Simulation summary

| Crystal | Space group | Method | Result |
|---|---|---|---|
| Co2Se2BrCl | P-1 | r2SCAN+rVV10 | Cl–neighbour distance averaged over the 3 closest atoms 2.365 angstrom |
| TiBrCl | Cm | HSE06+D3 | Cl–neighbour distance averaged over the 3 closest atoms 2.443 angstrom; Br–neighbour distance averaged over the 3 closest atoms 2.577 angstrom |
| ZnTa2Cl6 | C2/m | r2SCAN+D3(BJ) | Cl–neighbour distance averaged over the 3 closest atoms 2.507 angstrom |
| Ga2Y2ICl7 | P1 | rVV10 | Cl–neighbour distance averaged over the 3 closest atoms 2.866 angstrom |